First-principles data

compound, symmetry, system, theory, remark, result
Pd_2 on unpassivated Si(100) p(2×2) (buckled-dimer reconstruction), -, unreacted adsorbed state, HSE06+D3(BJ)//r2SCAN+rVV10, the same calculation in r2SCAN+rVV10 missed its lab check; an atom lies within the surface, energy of the non-flat (heaped or upright) geometry referenced to the flat-lying geometry 0.77 eV
dissociation of adsorbed SiH2I2 into SiH2I* and I* on Si-terminated WSi2(112) (tetragonal phase) bearing 9.6 CO per nm², -, simulation cell of 1.24 nm² in the surface plane, harmonic transition-state theory on optB88-vdW//rev-vdW-DF2, "the same calculation in rev-vdW-DF2 missed its lab check on clean surfaces' barriers; the layer has a lower arrangement that the search missed; the barrier may be too high, as the path starts above the reactants' lowest state; the surface itself rearranges; counts from the reactant's rearranged layer; the top may be too high, as its layer is in a higher form than the reactant's; the search may have missed a lower arrangement of the layer; may include a further rebuilding of the surface; the layer is metastable; only an estimate, as no saddle converged", "log10 of the reactive uptake coefficient at 300 °C, excluding site blocking by the layer -12.7"
a shorted capacitor of wurtzite AlN (0001) between Pt(111) electrodes, -, "8 cation planes thick, fcc Pt strained to fit the film, single domain, with 1/3 F added for each outermost cation at its top interface, polarized away from the top interface", PBEsol with a finer k-mesh on r2SCAN+rVV10 geometries, the same calculation in HSE06 missed its lab check; an interface reacted, Φ_n (P pointing away from the interface) 2.58 eV; Φ_n (P pointing toward the interface) 3.04 eV; hole barrier height for polarization directed away from the interface 1.65 eV; hole injection barrier at the electrode to which the polarization points 1.20 eV
the gas-phase dissociation Te(OH)(OtBu) → Te(OtBu) + OH, -, -, CCSD(T)//ωB97X-D3(BJ), not checked against measurements, bond dissociation energy (BDE) at 0 K 2.91 eV
amorphous In-Ga-Zn-O (In:Ga:Zn = 2:1:2), -, "O atom (bonded to 1 In, 1 Ga and 1 Zn; to 2 In, 1 Ga and 1 Zn without the defect; 2.38 Å from the defect) at an O vacancy holding one H (charge +1; as H on metal; the missing O was bonded to 2 In and 1 Zn; nearest metals In at 2.1 Å, Zn at 2.5 Å, Zn at 2.6 Å, In at 2.7 Å and Zn at 3.2 Å)", DFT (r2SCAN), such values missed their lab check; a learned potential made the glass, ¹⁷O quadrupolar coupling constant C_Q 4.37 MHz; EFG tensor asymmetry 0.60
P_Al substitutional defect at the coincidence-site interface of IrAl(110) and Ta-terminated WC-structured TaN(0001), -, "interfacial solute density of one atom per 1.14 nm², 9:16 surface cells in coincidence at 5.9°, TaN side strained by -0.4% and -4.2%", RPBE, "the same calculation in r2SCAN missed its lab check; an idealized interface, with no sites tried inside the TaN; the conductor would break within itself first", "Rice-Wang change in cleavage work per impurity atom (negative when embrittling), impurity left on the IrAl side of the cleaved interface -0.60 eV"
AlN (aluminium nitride), "P6_3mc, #186", "(11-22) surface, wurtzite structure, 18.4 Å slab, relaxed in the 1×1 cell, a corrugated cut whose sides interlock by 0.31 Å, with Al outermost on one side and N on the other, on the side cut with N outermost, for the N atom 1.10 Å below the outermost atom", DFT (r2SCAN), may depend on the slab's thickness, out-of-plane displacement Δz from the bulk site (positive outward) -0.11 angstrom; magnitude of the lateral shift from the unrelaxed bulk position 0.17 angstrom; Bader charge -2.07 e; d_min(N-Al) 1.807 angstrom; site-resolved magnetic moment 0.31 Bohr magnetons
α-gallium mononitride, -, "magnesium substitutional on gallium next to a lithium substitutional on gallium, most stable geometry for each charge state", hybrid DFT (HSE06), the pair may not be bound; not checked against measurements, "shift of the defect formation energy on -1.5% hydrostatic volume change, q = -3, Fermi level pinned at the valence band maximum 108 meV; shift of the defect formation energy on +1.5% hydrostatic volume change, q = -3, Fermi level pinned at the valence band maximum -120 meV; formation energy at -2% (001) biaxial strain relative to the unstrained crystal, charge state -3, Fermi level at the valence band maximum 52 meV; formation energy at +2% (001) biaxial strain relative to the unstrained crystal, charge state -3, Fermi level at the valence band maximum -601 meV; formation enthalpy change of the defect in charge state -3 with uniaxial loading along [100] to -1% strain, preferred orientation, Fermi energy at the valence-band edge -100 meV; formation enthalpy change of the defect in charge state -3 with uniaxial loading along [100] to +1% strain, preferred orientation, Fermi energy at the valence-band edge -138 meV"
"Ge(111), with one H on each top Ge atom, after replacing 0.8 H per nm² by Cl", -, "reaction H(surface) + HCl(g) → Cl(surface) + H2(g), 1.25 nm² cell", r2SCAN+rVV10, this method missed its lab check on metals, "coverage-averaged reaction energy, 0 → this coverage -0.75 eV"
a-GaZnO (Ga:Zn = 2:1), -, "O atom (bonded to 2 Ga and 2 Zn; 2.44 Å from the defect) at interstitial H (charge -1; as H on metal; nearest metals Ga at 1.7 Å, Zn at 1.8 Å, Ga at 2.2 Å, Zn at 3.0 Å and Ga at 3.1 Å)", HSE06 on r2SCAN geometries, such values missed their lab check; a learned potential made the glass; usually not the lowest form at this charge, ¹⁷O quadrupolar coupling constant C_Q -3.56 MHz
NbSi2, P6222, "Ga on Si's site, rich limits set by the pure elements or spontaneous vacancies, ignoring other compounds", optB86b-vdW on r2SCAN geometries, not checked against measurements, "solution energy of Ga under Nb-rich conditions, relative to bulk Ga -0.40 eV; solution energy of Ga under Si-rich conditions, relative to bulk Ga 0.40 eV"
adsorbate-free (111) surface of CoSi2 with Si/Co/Si as its top three atomic layers, -, "Cl atom (in Cl5W; bonded to W; Cl-W 2.27 Å; one of 2 alike) of reacted WCl6 (split into Cl5W (on Co and Si) and Cl (on Si)), at a coverage of 0.91/nm²", PBEsol ΔSCF on r2SCAN+rVV10 geometries, "its lab check passed, but had no case like this; other products may be lower", "binding energy of the Cl 2p3/2 photoemission line (zero at the Fermi level, calibrated using one measured line) 198.13 eV"
the aqueous cleavage of the In-N bond of In(OH)F(H2O)-NHIn(OH)2(H2O) (a cluster model of InN) by HF2⁻, -, "3 further explicit waters, etchant at 1 mol/L, a path on which the metal first binds the new group", ωB97M-V/SMD//B3LYP-D4, "this method missed its lab check; includes the metal's uptake of water; the metal may hold too few waters; forms with a further bridge, which can be much lower, were left out", "Gibbs energy change ΔG for forming the prereaction complex from the separated reactants at 25 °C -50.9 kJ/mol; ΔG(TS1) vs. separated reactants (In-F forms, In-O breaks, 25 °C) -29.0 kJ/mol"
Ni substituting for Ir at the Σ3 (112)[1-10] symmetric tilt grain boundary in CsCl-type IrAl, -, one solute atom per 0.88 nm², DFT (r2SCAN), not checked against measurements, "Rice-Wang change in work of separation per solute atom, solute at its most stable site on either fracture surface (negative if embrittling) -0.22 eV; Δ(2γ_int), solute at its most stable site on either fracture surface -0.04 J m-2; ΔE_seg,surf vs substitutional site in bulk IrAl, most stable site on either fracture surface, negative if bound -0.54 eV"
amorphous In-Ga-Zn oxide (In:Ga:Zn = 2:3:1), -, "Ga atom (bonded to 4 O; 2.52 Å from the defect) at an O vacancy (charge +2; the missing O was bonded to 1 In and 2 Ga; nearest metals In at 2.0 Å, Ga at 2.3 Å, Ga at 2.5 Å, Ga at 3.5 Å and Ga at 3.7 Å)", HSE06 on r2SCAN geometries, such values missed their lab check; a learned potential made the glass; includes a lasting rearrangement of the glass, ⁷¹Ga quadrupole coupling C_Q (eQV_zz/h) 22.3 MHz
"polar orthorhombic (Pca21) Hf0.5Zr0.5O2 with La on 6.25% of the cation sites, Gd on 6.25% of the cation sites and compensating vacancies on 3.12% of the O sites", -, "stress-free, one quasi-random Hf14Zr14La2Gd2O62 cell, uniform polarization reversal with oxygen crossing the cation planes, through Pbcm", r2SCAN+rVV10, this method missed its lab check; real films switch at far lower fields, "theoretical intrinsic coercivity from the steepest slope of the polarization-reversal path, forward 17.9 MV/cm; intrinsic coercive field from the maximum slope of the switching path, backward 31.0 MV/cm"